Simulation summary

r2SCAN meta-GGA gives Al₃Nb₄Y₂C₃ (space group C2/c) a product of resistivity and electron mean free path along the least favourable axis of 36.8 ×10⁻¹⁶ Ω m² and a current spin polarization of 2 %.
r2SCAN meta-GGA gives In₂PtY₈ (space group C2/m) a product of resistivity and electron mean free path along the least favourable axis of 41.0 ×10⁻¹⁶ Ω m².
r2SCAN+rVV10 predicts that CaLa2ZnN (space group P4/mmm) has a product of resistivity and electron mean free path along the least favourable axis of 15.8 ×10⁻¹⁶ Ω m².
r2SCAN meta-GGA predicts that MgIn3 (space group P4/mmm) has a product of resistivity and electron mean free path along the least favourable axis of 10.8 ×10⁻¹⁶ Ω m².
r2SCAN meta-GGA predicts that BaPd2SnS4 (space group I-42m) has a product of resistivity and electron mean free path along the least favourable axis of 101 ×10⁻¹⁶ Ω m².
r2SCAN meta-GGA gives NbRu2Ir (space group P4/mmm) a product of resistivity and electron mean free path along the least favourable axis of 5.91 ×10⁻¹⁶ Ω m².
r2SCAN meta-GGA predicts that Ga₂MnNb₆ (space group P6̄2m) has a product of resistivity and electron mean free path along the least favourable axis of 33.2 ×10⁻¹⁶ Ω m² and a current spin polarization of 4 %.
r2SCAN meta-GGA gives Cu₄ZrY (space group Pmmm) a product of resistivity and electron mean free path along the least favourable axis of 11.8 ×10⁻¹⁶ Ω m².
r2SCAN meta-GGA gives Ni₄Mn₄GeSi₃ (space group Pm) a product of resistivity and electron mean free path along the least favourable axis of 28.4 ×10⁻¹⁶ Ω m² and a current spin polarization of 76 %.
r2SCAN meta-GGA gives In₃PdBa (space group I4mm) a product of resistivity and electron mean free path along the least favourable axis of 20.8 ×10⁻¹⁶ Ω m².
r2SCAN meta-GGA predicts that AlGa₃Sr₄ (space group Pmm2) has a product of resistivity and electron mean free path along the least favourable axis of 50.2 ×10⁻¹⁶ Ω m².
r2SCAN meta-GGA gives IrRhFe₆ (space group P4/mmm) a product of resistivity and electron mean free path along the least favourable axis of 14.2 ×10⁻¹⁶ Ω m² and a current spin polarization of 43 %.
r2SCAN meta-GGA predicts that AlFe₄Ge (space group Pmc2₁) has a product of resistivity and electron mean free path along the least favourable axis of 16.7 ×10⁻¹⁶ Ω m² and a current spin polarization of 66 %.
r2SCAN+rVV10 gives RbNbSe3 (space group Cmc21) a product of resistivity and electron mean free path along the least favourable axis of 607 ×10⁻¹⁶ Ω m².
r2SCAN meta-GGA gives Au₄Cu₂Y (space group I4/mmm) a product of resistivity and electron mean free path along the least favourable axis of 13.9 ×10⁻¹⁶ Ω m².
r2SCAN meta-GGA gives LaGe2 (space group Cmmm) a product of resistivity and electron mean free path along the least favourable axis of 21.4 ×10⁻¹⁶ Ω m².